Computed values

BaGa4O7 (Pmn21), Cd substituting for Ga (site 1 of 2), 1 in 16
functional: DFT-r2SCAN
substitution energy: 4.69 eV